DFT results

| Compound | System | Theory | Remark | Work function shift ΔΦ on coating [eV] |
|---|---|---|---|---|
| bare CoSi2(111), ending in a Si-Co-Si trilayer | ordered monolayer of the carboxylic acid C7H6O2 (R-COOH → RCOO* + ½ H2, R = phenyl), packing density 3.28 molecules/nm², 2 per supercell | optB88-vdW on rev-vdW-DF2 geometries | this kind of calculation missed its lab check; such changes were mostly too negative; noisy by about 0.05 eV | -2.31 |